Calculated properties

crystal & case & method & remark & result \\
\hline
low-density amorphous InGaZnO4 (5.24 g/cm³) & Zn atom (bonded to 4 O; to 3 O without the defect; 3.98 Å from the defect) at interstitial H (charge -1; as a hydroxyl; nearest metals Zn at 2.4 Å, Zn at 2.5 Å, Zn at 2.6 Å, In at 3.1 Å and Ga at 3.3 Å) & DFT-r2SCAN & such values missed their lab check; a learned potential made the glass; metals trap two of the electrons, and in HSE06 such forms are almost never as stable as charge +1; includes a lasting rearrangement of the glass & zinc-67 quadrupolar coupling C_Q -30.4 MHz; quadrupolar asymmetry parameter ηQ 0.47 \\
low quartz (SiO2) & Al–Cu complex (Al_Si–Cu_i), charge -1, spin 1/2, about C2 symmetry, nucleus: Si with 4 O at 1.65 to 1.72 Å and 1 Cu at 2.30 Å, 2.3 Å from the atom with the most spin & PBEsol on HSE06 geometries & this charge is never the stable one & atomic spin population (Voronoi partitioning) 0.185 electrons \\